Relaxed structures from a DFT study of an ordered monolayer of the amine C12H27N (R-NH2 → RNH2*, R = dodecyl) on bare Ir(111)

They can include metastable forms, forms that only their symmetry keeps from distorting, and reference structures, such as a clean host or a free molecule. Many lattices were held, and may come from another functional. Learned potentials proposed many of the starting structures, and made any amorphous part.

A slab (12 C, 27 H, 12 Ir and 1 N atoms), relaxed in rev-vdW-DF2 with the first 6 atoms held:
52
Lattice="-4.0664 -2.3477 0 0 -4.6954 0 0 0 42" pbc="T T F"
Ir -2.711 -3.13 1
Ir 0 -3.13 1
Ir -1.355 -0.783 1
Ir -1.355 -3.913 3.213
Ir -2.711 -1.565 3.213
Ir 0 -1.565 3.213
Ir -2.705 -4.687 5.432
Ir -4.052 -2.35 5.435
Ir -1.353 -2.347 5.428
Ir -4.057 -5.489 7.616
Ir -1.356 -5.47 7.616
Ir -2.724 -3.142 7.688
N -2.493 -3.018 9.854
H -1.556 -3.436 9.962
H -2.391 -1.998 9.969
H -3.535 -4.66 10.613
H -0.37 -0.788 10.611
C -3.445 -3.578 10.829
C -2.989 -3.308 12.26
H -1.968 -3.72 12.393
H -2.89 -2.213 12.402
H -4.005 -4.965 13.228
H -0.85 -1.1 13.254
C -3.897 -3.87 13.354
C -3.341 -3.562 14.745
H -2.322 -3.99 14.826
H -3.211 -2.466 14.845
H -0.244 -2.821 15.836
C -0.119 -1.722 15.913
H -1.14 -1.296 15.852
H -2.537 -4.135 17.311
C -3.563 -3.718 17.265
H -3.439 -2.618 17.329
H -0.404 -2.958 18.429
H -1.318 -1.444 18.439
C -0.29 -1.856 18.477
H -2.669 -4.223 19.83
C -3.7 -3.817 19.802
H -3.588 -2.714 19.843
H -0.503 -3.048 21.002
C -0.397 -1.945 21.037
H -1.429 -1.542 21.013
C -3.789 -3.891 22.349
H -2.757 -4.295 22.368
H -3.677 -2.788 22.381
H -0.581 -3.113 23.56
C -0.471 -2.013 23.596
H -1.501 -1.608 23.578
H -2.821 -4.366 24.944
C -3.843 -3.954 24.895
H -3.759 -2.856 24.974
H -0.325 -1.964 25.78

A slab (12 C, 27 H, 12 Ir and 1 N atoms), relaxed in rev-vdW-DF2 with the first 6 atoms held:
52
Lattice="-4.0664 -2.3477 0 0 -4.6954 0 0 0 42" pbc="T T F"
Ir -2.711 -3.13 1
Ir 0 -3.13 1
Ir -1.355 -0.783 1
Ir -1.355 -3.913 3.213
Ir -2.711 -1.565 3.213
Ir 0 -1.565 3.213
Ir -2.71 -4.705 5.429
Ir -1.359 -2.348 5.427
Ir -0.007 -0.007 5.441
Ir -4.065 -5.478 7.616
Ir -2.71 -3.138 7.616
Ir -1.341 -0.774 7.684
H -1.657 -1.96 9.93
N -1.54 -0.937 9.854
H -2.465 -5.203 10.006
H -3.622 -3.18 10.486
H -0.486 -4.037 10.7
C -0.539 -0.441 10.814
C -0.873 -0.864 12.242
H -0.951 -1.97 12.273
H -1.88 -5.18 12.51
H -2.922 -3.131 13.029
H -3.857 -6.348 13.295
C -3.931 -2.758 13.296
H -0.326 -2.008 14.673
C -0.241 -0.903 14.692
H -1.253 -5.228 14.949
H -2.317 -3.213 15.546
H -3.254 -6.439 15.838
C -3.332 -2.848 15.797
H -3.833 -4.488 17.111
C -3.75 -3.385 17.164
H -0.702 -0.673 17.402
H -1.783 -3.365 18.075
C -2.807 -3.008 18.304
H -2.734 -1.905 18.372
H -3.329 -4.673 19.583
C -3.259 -3.57 19.652
H -0.221 -0.87 19.864
H -1.322 -3.562 20.624
C -2.348 -3.189 20.816
H -2.262 -2.085 20.866
H -2.928 -4.818 22.12
C -2.839 -3.715 22.165
H -3.864 -3.339 22.352
H -0.914 -3.708 23.148
C -1.935 -3.325 23.334
H -1.841 -2.224 23.368
H -2.535 -4.939 24.677
C -2.446 -3.839 24.679
H -3.444 -3.427 24.907
H -1.771 -3.559 25.503

A slab (12 C, 27 H, 12 Ir and 1 N atoms), relaxed in rev-vdW-DF2 with the first 6 atoms held:
52
Lattice="-4.0664 -2.3477 0 0 -4.6954 0 0 0 42" pbc="T T F"
Ir -2.711 -3.13 1
Ir 0 -3.13 1
Ir -1.355 -0.783 1
Ir -1.355 -3.913 3.213
Ir -2.711 -1.565 3.213
Ir 0 -1.565 3.213
Ir -2.715 -4.704 5.433
Ir -4.065 -2.352 5.427
Ir -1.347 -2.359 5.434
Ir -2.7 -3.135 7.615
Ir -1.365 -0.788 7.615
Ir -4.063 -5.463 7.687
H -0.818 -4.012 9.943
N -0.004 -3.384 9.855
H -3.224 -6.307 9.977
H -0.915 -1.641 10.556
H -3.218 -4.022 10.7
C -0.062 -2.288 10.836
H -1.105 -3.455 12.313
C -0.193 -2.827 12.258
H -3.412 -5.858 12.467
H -1.092 -1.06 13.137
H -3.404 -3.495 13.335
C -0.261 -1.759 13.349
H -1.366 -3.001 14.73
C -0.451 -2.374 14.736
H -3.681 -5.419 14.943
H -1.379 -5.346 15.664
H -3.695 -3.09 15.899
C -0.55 -1.357 15.871
H -1.671 -2.657 17.185
C -0.767 -2.017 17.232
H -3.991 -5.055 17.44
H -1.752 -5.038 18.194
C -0.909 -1.034 18.393
H -0.005 -0.397 18.451
H -2.035 -2.36 19.683
C -1.125 -1.729 19.738
H -0.286 -2.431 19.922
H -2.102 -4.78 20.758
H -0.345 -4.812 20.949
C -1.242 -0.766 20.918
H -2.299 -2.12 22.237
C -1.395 -1.479 22.262
H -0.541 -2.17 22.405
H -2.344 -4.546 23.324
C -1.482 -5.227 23.459
H -0.586 -4.577 23.472
H -2.504 -1.904 24.818
C -1.603 -1.268 24.793
H -0.732 -1.923 24.962
H -1.662 -5.263 25.639

A slab (24 C, 54 H, 28 Ir and 2 N atoms), relaxed in rev-vdW-DF2 with the first 14 atoms held:
108
Lattice="-9.4882 -2.3477 0 0 -4.6954 0 0 0 42" pbc="T T F"
Ir -6.777 -5.478 1
Ir -4.066 -5.478 1
Ir -8.133 -3.13 1
Ir -5.422 -3.13 1
Ir -2.711 -3.13 1
Ir 0 -3.13 1
Ir -1.355 -0.783 1
Ir -8.133 -6.261 3.213
Ir -6.777 -3.913 3.213
Ir -4.066 -3.913 3.213
Ir -1.355 -3.913 3.213
Ir -5.422 -1.565 3.213
Ir -2.711 -1.565 3.213
Ir 0 -1.565 3.213
Ir -8.133 -4.694 5.438
Ir -5.419 -4.693 5.435
Ir -2.719 -4.697 5.421
Ir -6.787 -2.351 5.436
Ir -9.483 -2.349 5.426
Ir -4.071 -2.342 5.445
Ir -1.354 -2.342 5.405
Ir -6.772 -5.479 7.617
Ir -5.425 -3.13 7.623
Ir -2.692 -3.128 7.607
Ir -0.023 -3.13 7.616
Ir -1.357 -0.788 7.603
Ir -4.06 -5.492 7.694
Ir -8.137 -3.121 7.689
N -4.003 -5.304 9.881
H -3.644 -4.34 9.931
N -8.289 -3.281 9.872
H -7.881 -4.216 10
H -9.307 -3.37 9.994
H -2.479 -2.044 10.09
H -7.01 -6.348 10.212
H -4.993 -5.28 10.151
C -3.202 -1.516 10.743
C -7.687 -2.299 10.807
H -8.494 -6.352 11.206
H -3.88 -2.276 11.17
H -1.821 -4.683 11.337
H -6.13 -3.619 11.437
C -2.46 -0.748 11.831
C -6.918 -3.002 11.917
H -0.871 -2.199 12.085
H -5.643 -6.009 12.406
H -7.586 -3.709 12.448
H -3.179 -4.884 12.463
C -1.596 -1.646 12.717
C -6.265 -2.064 12.932
H -2.231 -2.418 13.195
H -0.191 -0.112 13.315
H -4.642 -3.412 13.378
H -7.046 -6.183 13.468
C -0.849 -0.862 13.796
C -5.404 -2.831 13.936
H -8.769 -4.662 14.156
H -1.58 -4.973 14.391
H -6.032 -3.584 14.452
H -4.075 -1.203 14.47
C -0.022 -1.733 14.741
C -4.702 -1.963 14.977
H -0.679 -2.483 15.223
H -3.088 -3.354 15.346
H -8.138 -2.513 15.332
H -5.456 -1.395 15.557
C -8.785 -3.27 15.817
C -3.837 -2.785 15.933
H -7.198 -4.694 16.187
H -4.467 -3.547 16.431
H -0.043 -0.347 16.401
H -2.484 -1.19 16.501
C -7.946 -4.119 16.77
C -3.118 -1.953 16.993
H -8.591 -4.876 17.257
H -1.513 -3.361 17.348
H -6.597 -2.528 17.354
H -3.865 -1.388 17.584
C -7.231 -3.295 17.841
C -2.263 -2.798 17.938
H -5.613 -4.687 18.201
H -2.9 -3.564 18.421
H -7.983 -2.733 18.429
H -0.913 -1.213 18.533
C -6.373 -4.134 18.788
C -1.551 -1.98 19.014
H -7.003 -4.908 19.267
H -9.432 -5.731 19.379
H -5.066 -2.515 19.389
H -2.303 -1.418 19.601
C -5.675 -3.307 19.868
C -0.702 -2.825 19.964
H -4.026 -4.663 20.193
H -1.339 -3.594 20.443
H -6.438 -2.776 20.471
H -8.863 -3.575 20.56
C -4.789 -4.137 20.797
C -0.001 -2 21.043
H -5.398 -4.928 21.271
H -7.857 -5.745 21.426
H -3.476 -2.511 21.43
H -0.762 -1.449 21.628
C -4.103 -3.301 21.878
C -8.632 -5.193 21.985
H -9.245 -5.937 22.521
H -3.457 -3.918 22.521
H -4.845 -2.805 22.526
H -8.122 -4.572 22.739

A slab (24 C, 54 H, 28 Ir and 2 N atoms), relaxed in rev-vdW-DF2 with the first 14 atoms held:
108
Lattice="-9.4882 -2.3477 0 0 -4.6954 0 0 0 42" pbc="T T F"
Ir -6.777 -5.478 1
Ir -4.066 -5.478 1
Ir -8.133 -3.13 1
Ir -5.422 -3.13 1
Ir -2.711 -3.13 1
Ir 0 -3.13 1
Ir -1.355 -0.783 1
Ir -8.133 -6.261 3.213
Ir -6.777 -3.913 3.213
Ir -4.066 -3.913 3.213
Ir -1.355 -3.913 3.213
Ir -5.422 -1.565 3.213
Ir -2.711 -1.565 3.213
Ir 0 -1.565 3.213
Ir -8.125 -4.689 5.433
Ir -5.428 -4.693 5.428
Ir -2.706 -4.693 5.427
Ir -0.004 -4.693 5.428
Ir -6.778 -2.337 5.447
Ir -4.065 -2.338 5.4
Ir -1.354 -2.341 5.443
Ir -9.487 -5.476 7.613
Ir -4.069 -5.488 7.609
Ir -8.135 -3.131 7.618
Ir -5.403 -3.12 7.614
Ir -2.736 -3.127 7.612
Ir -6.778 -5.497 7.704
Ir -1.368 -0.797 7.679
H -5.931 -4.43 9.827
N -1.382 -0.559 9.839
N -6.645 -5.174 9.89
H -0.649 -4.535 9.913
H -2.288 -4.794 10.003
H -7.54 -4.716 10.102
H -0.551 -2.43 10.266
H -2.995 -2.77 10.536
H -5.619 -2.22 10.457
C -1.151 -1.662 10.796
C -6.279 -6.164 10.931
H -7.942 -2.84 10.871
C -2.44 -2.253 11.346
C -7.496 -2.117 11.581
H -0.55 -1.279 11.637
H -5.687 -5.649 11.715
H -3.099 -1.432 11.689
H -8.273 -6.041 11.756
H -1.52 -4.032 12.182
H -4.022 -4.251 12.535
C -2.137 -3.179 12.524
H -6.315 -3.493 12.781
C -7.14 -2.769 12.922
H -8.6 -4.359 13.034
C -3.371 -3.707 13.248
H -1.507 -2.639 13.257
C -8.309 -3.466 13.619
H -3.972 -2.853 13.617
H -9.194 -2.798 13.617
H -6.739 -1.982 13.594
H -2.444 -0.799 14.037
C -3.003 -4.618 14.418
H -4.913 -5.626 14.571
H -9.308 -5.627 15.059
H -7.081 -4.489 15.083
H -2.301 -4.082 15.087
C -8.016 -3.896 15.056
C -4.201 -5.094 15.234
H -4.75 -4.215 15.624
H -0.608 -1.794 15.609
C -9.15 -4.717 15.672
H -7.827 -2.998 15.678
H -3.283 -2.199 16.008
C -3.815 -1.309 16.398
H -5.738 -2.284 16.59
H -3.087 -0.783 17.047
C -8.901 -5.125 17.123
H -0.646 -4.555 17.089
H -7.941 -5.672 17.191
C -5.01 -1.756 17.238
H -5.54 -5.557 17.621
H -1.491 -3.102 17.639
H -8.778 -4.216 17.744
C -0.527 -3.644 17.709
H -4.108 -3.557 18.029
C -4.628 -2.657 18.411
H -6.556 -3.617 18.627
H -3.891 -2.131 19.049
H -1.512 -1.129 19.144
C -0.275 -4.048 19.161
H -8.8 -2.242 19.228
C -5.823 -3.082 19.263
H -6.345 -2.181 19.637
H -2.347 -4.369 19.702
C -1.384 -4.912 19.761
H -0.152 -3.135 19.777
H -4.919 -4.87 20.071
C -5.438 -3.969 20.448
H -7.385 -4.922 20.698
H -4.702 -3.434 21.076
H -2.391 -2.391 21.226
C -1.115 -0.621 21.211
C -6.636 -4.381 21.301
H -0.159 -1.173 21.26
H -7.135 -3.499 21.735
H -0.971 -4.406 21.821
C -2.233 -1.471 21.815
H -3.187 -0.919 21.83
H -6.337 -5.038 22.133
H -2.002 -1.77 22.848

A slab (24 C, 54 H, 28 Ir and 2 N atoms), relaxed in rev-vdW-DF2 with the first 14 atoms held:
108
Lattice="-9.4882 -2.3477 0 0 -4.6954 0 0 0 42" pbc="T T F"
Ir -6.777 -5.478 1
Ir -4.066 -5.478 1
Ir -8.133 -3.13 1
Ir -5.422 -3.13 1
Ir -2.711 -3.13 1
Ir 0 -3.13 1
Ir -1.355 -0.783 1
Ir -8.133 -6.261 3.213
Ir -6.777 -3.913 3.213
Ir -4.066 -3.913 3.213
Ir -1.355 -3.913 3.213
Ir -5.422 -1.565 3.213
Ir -2.711 -1.565 3.213
Ir 0 -1.565 3.213
Ir -8.132 -4.698 5.434
Ir -5.422 -4.695 5.437
Ir -2.722 -4.698 5.426
Ir -9.48 -2.356 5.426
Ir -6.788 -2.353 5.436
Ir -4.072 -2.344 5.443
Ir -1.357 -2.344 5.405
Ir -6.775 -5.481 7.617
Ir -5.429 -3.123 7.624
Ir -2.694 -3.121 7.612
Ir -0.031 -3.137 7.61
Ir -1.353 -0.792 7.599
Ir -4.055 -5.479 7.692
Ir -8.14 -3.12 7.699
H -8.925 -4.271 9.807
N -4.162 -5.336 9.879
H -4.966 -4.693 9.931
N -8.259 -3.484 9.868
H -2.437 -4.151 10.001
H -7.335 -3.886 10.069
H -4.473 -1.566 10.195
H -9.304 -6.446 10.43
C -3.022 -4.814 10.67
H -6.959 -5.897 10.915
C -8.669 -2.518 10.911
H -2.365 -0.969 10.922
H -4.124 -3.205 11.576
C -7.468 -1.897 11.611
H -9.293 -3.047 11.66
H -6.73 -2.692 11.841
C -3.459 -4.032 11.904
H -1.637 -2.868 11.971
H -4.067 -4.662 12.579
H -8.621 -5.121 12.714
C -2.271 -3.449 12.671
C -7.862 -5.901 12.915
H -1.634 -4.274 13.041
H -6.28 -4.435 13.081
H -3.291 -1.715 13.465
H -8.361 -6.642 13.573
H -5.861 -6.025 13.732
C -6.683 -5.284 13.665
C -2.689 -2.562 13.845
H -0.824 -1.47 13.99
H -3.361 -3.133 14.513
C -1.511 -2.027 14.658
H -7.926 -4.138 15.017
C -7.045 -4.806 15.07
H -0.921 -2.877 15.052
H -5.643 -3.168 15.187
H -2.495 -4.95 15.419
H -7.358 -5.676 15.682
H -4.996 -4.709 15.769
C -5.903 -4.072 15.772
C -1.932 -1.122 15.816
H -0.042 -0.081 16.002
H -2.641 -1.668 16.469
C -0.754 -0.626 16.654
H -0.195 -1.496 17.048
C -6.232 -3.663 17.207
H -7.175 -3.084 17.215
H -4.947 -1.928 17.26
H -1.705 -3.534 17.428
H -6.427 -4.571 17.813
C -1.163 -4.417 17.818
H -4.179 -3.409 17.851
C -5.129 -2.837 17.867
H -8.741 -5.765 18.016
H -1.885 -4.955 18.463
C -9.464 -6.304 18.663
H -8.923 -2.495 19.044
H -4.196 -5.36 19.333
C -5.451 -2.426 19.303
H -6.408 -1.871 19.318
H -0.899 -2.167 19.463
C -0.366 -3.061 19.839
H -5.617 -3.333 19.917
H -3.401 -2.127 19.931
C -4.36 -1.572 19.948
H -7.94 -4.424 20.043
H -1.091 -3.598 20.482
C -8.658 -4.97 20.685
H -8.121 -5.868 21.045
C -4.677 -5.85 21.385
H -5.625 -5.281 21.398
H -3.374 -4.102 21.43
H -0.083 -0.837 21.546
C -9.052 -4.1 21.877
C -3.563 -5.017 22.017
H -4.858 -2.059 21.995
H -2.619 -0.891 22.056
H -8.174 -3.792 22.466
H -0.246 -2.294 22.553
H -3.812 -4.711 23.045

A slab (12 C, 27 H, 16 Ir and 1 N atoms), relaxed in rev-vdW-DF2 with the first 8 atoms held:
56
Lattice="2.7109 4.6954 0 -2.7109 4.6954 0 0 0 42" pbc="T T F"
Ir 0 1.565 1
Ir -1.355 3.913 1
Ir 1.355 3.913 1
Ir 0 6.261 1
Ir 0 3.13 3.213
Ir -1.355 5.478 3.213
Ir 1.356 5.478 3.213
Ir 0 7.826 3.213
Ir -0.001 0.002 5.435
Ir 1.355 2.349 5.423
Ir -1.357 2.361 5.434
Ir -0.006 4.696 5.433
Ir 0.003 1.572 7.612
Ir 1.352 3.908 7.62
Ir -0.002 6.264 7.618
Ir -1.351 3.903 7.701
N -1.504 4.134 9.862
H -2.422 4.602 9.891
H -0.792 4.846 10.075
H 0.805 6.829 10.333
H 0.565 2.381 10.428
C -1.456 3.015 10.831
C -0.042 2.704 11.298
H 0.43 3.633 11.68
H 0.626 7.97 11.704
H 2.222 5.404 12.012
H -0.701 5.687 12.21
C -0.05 1.649 12.405
C -1.384 6.053 13.001
H -0.728 1.975 13.217
H -0.938 7.001 13.364
H -1.894 4.106 13.803
H 0.614 4.344 13.946
C -1.425 5.048 14.152
C -0.05 4.733 14.742
H -2.088 5.434 14.95
H 0.421 5.673 15.093
H -0.582 2.796 15.55
H -0.781 7.701 15.691
C -0.101 3.733 15.897
C 1.272 3.409 16.486
H -0.758 4.129 16.695
H 1.753 4.348 16.826
H 0.725 1.485 17.314
H 0.524 6.365 17.455
C 1.213 2.421 17.651
C -0.128 6.787 18.244
H 0.56 2.831 18.445
H 0.363 7.725 18.572
H -0.688 4.881 19.096
H 1.844 5.052 19.238
C -0.192 5.815 19.423
C 1.184 5.492 20.004
H -0.84 6.241 20.211
H 1.679 6.403 20.38
H 1.117 4.778 20.84

A slab (12 C, 27 H, 16 Ir and 1 N atoms), relaxed in rev-vdW-DF2 with the first 8 atoms held:
56
Lattice="-5.4218 0 0 0 -4.6954 0 0 0 42" pbc="T T F"
Ir -2.711 -3.13 1
Ir 0 -3.13 1
Ir -4.066 -0.783 1
Ir -1.355 -0.783 1
Ir -4.066 -3.913 3.213
Ir -1.355 -3.913 3.213
Ir -2.711 -1.565 3.213
Ir 0 -1.565 3.213
Ir -5.42 -4.694 5.436
Ir -2.709 -4.692 5.411
Ir -4.072 -2.353 5.43
Ir -1.345 -2.352 5.43
Ir -2.707 -3.138 7.61
Ir -4.046 -0.783 7.61
Ir -1.373 -0.781 7.609
Ir -0.002 -3.12 7.689
H -4.421 -3.896 9.89
N -5.303 -3.363 9.863
H -0.649 -4.02 10.058
H -4.668 -1.451 10.419
H -1.724 -1.285 10.358
C -5.279 -2.264 10.854
C -1.252 -1.784 11.231
H -1.893 -2.663 11.448
H -4.757 -2.623 11.765
H -3.107 -4.559 12.087
H -0.586 -4.682 12.259
C -1.223 -0.871 12.458
C -2.607 -0.409 12.914
H -3.239 -1.295 13.114
H -0.729 -1.401 13.297
H -4.478 -3.263 13.875
H -1.948 -3.324 13.957
C -2.558 -4.225 14.163
C -3.934 -3.802 14.676
H -4.539 -0.008 14.893
H -2.022 -0.073 14.967
H -0.349 -1.93 15.622
H -3.25 -2.027 15.71
C -3.87 -2.92 15.922
C -5.243 -2.479 16.427
H -0.442 -3.372 16.635
H -3.34 -3.465 16.728
H -1.641 -0.578 17.39
H -4.549 -0.715 17.472
C -5.176 -1.604 17.678
C -1.125 -1.156 18.184
H -1.759 -2.045 18.366
H -4.655 -2.158 18.483
H -2.969 -3.984 19.197
H -0.428 -4.12 19.277
C -1.059 -0.314 19.46
C -2.435 -4.575 19.961
H -0.543 -0.894 20.248
H -3.065 -0.753 20.197
H -2.362 -3.959 20.87

A slab (12 C, 27 H, 16 Ir and 1 N atoms), relaxed in rev-vdW-DF2 with the first 8 atoms held:
56
Lattice="2.7109 4.6954 0 -2.7109 4.6954 0 0 0 42" pbc="T T F"
Ir 0 1.565 1
Ir -1.355 3.913 1
Ir 1.355 3.913 1
Ir 0 6.261 1
Ir 0 3.13 3.213
Ir -1.355 5.478 3.213
Ir 1.356 5.478 3.213
Ir 0 7.826 3.213
Ir 0 0.001 5.43
Ir 1.356 2.349 5.423
Ir -1.357 2.36 5.432
Ir -0.007 4.696 5.435
Ir 0.001 1.571 7.61
Ir 1.355 3.91 7.619
Ir -0.003 6.267 7.618
Ir -1.35 3.907 7.703
N -1.469 4.143 9.865
H -1.429 5.172 9.904
H 0.273 8.564 10.083
H 0.469 3.48 10.308
H 1.719 6.171 10.442
C -0.51 3.543 10.823
C -0.95 2.168 11.307
H -0.4 4.223 11.689
H 0.727 6.929 11.705
H -1.701 6.25 11.996
H 2.221 4.233 12.226
C -0.018 1.649 12.402
C 2.26 5.012 13.012
H 0.053 2.404 13.21
H 1.223 5.106 13.391
H -1.208 4.485 13.787
H 0.046 7.126 13.961
C -2.253 4.549 14.152
C 0.054 7.899 14.754
H -2.245 5.319 14.947
H 1.722 3.267 15.123
H -0.7 2.699 15.527
H 0.587 5.326 15.707
C 0.966 7.449 15.894
C 0.575 6.101 16.497
H -1.742 3.525 16.688
H -0.474 6.15 16.853
H -0.183 0.924 17.294
H 1.118 3.539 17.472
C 1.479 5.667 17.65
C 1.089 4.32 18.257
H 1.466 6.442 18.44
H 0.036 4.365 18.599
H 0.319 8.547 19.086
H -1.103 6.447 19.265
C 1.978 3.896 19.427
C -1.139 7.246 20.025
H 1.946 4.677 20.209
H 0.542 2.586 20.416
H -0.477 6.951 20.854
